DFT results

Formula, Space group, System, Method, Remark, Result
Al₃O₅H, C2/c, -, the RPA on the volume (on r2SCAN's orbitals), -, volume by the RPA 7.87 Å³ per atom
AuSbTe3, R-3m, -, r2SCAN+rVV10, -, volume 28.4 Å³/atom
Mo₃CoP₄, Pnnm, -, r2SCAN+rVV10, -, largest atomic moment 1.52 μB; magnetisation 0.00 T; size of the spin polarisation at Fermi level 0.00 %; lead of parallel spins over the best other order -26 meV per magnetic atom
Pd₅Ag₂Si₃, P2₁/m, -, r2SCAN meta-GGA, -, energy of formation -0.47 eV/atom
Ba3RuNb4O14F, P4bm, (001) surface, r2SCAN meta-GGA, -, surface energy 0.78 J/m2
NiHf₂O₅, P1̄, -, r2SCAN+U, -, energy of formation -3.18 eV/atom
Sc₂CrMoN₅, P6₃/mmc, -, r2SCAN meta-GGA, -, net moment 0.07 μB/atom
Sr₂FeRuO₆(100), C2/m, -, r2SCAN meta-GGA, may be polar, surface energy 1.27 J/m2
Cu3IrO5, P-1, -, r2SCAN meta-GGA, -, density 7.72 g/cm³; energy above competing phases 198 meV/atom; cohesive energy 4.30 eV/atom
AuCr₂SbO₄, R3̄m, -, r2SCAN+U+rVV10, the magnetic order is undecided, largest atomic moment 2.49 μB; magnetisation 0.00 T; size of the spin polarisation at Fermi level 0.00 %; lead of parallel spins over the best other order -1 meV per magnetic atom
Cu₃FeRh₄O₉, P6̄m2, -, r2SCAN+U, the magnetic order is undecided, largest atomic moment 3.70 μB; magnetisation 0.10 T
Mn₃IrAl(111), P2₁2₁2₁, -, r2SCAN meta-GGA, -, surface energy 1.78 J/m2